{"formula": "Cs2PbZn2S4", "sg": "C2/m, No. 12", "xc": "HSE06", "formation energy [eV atom⁻¹]": -0.97}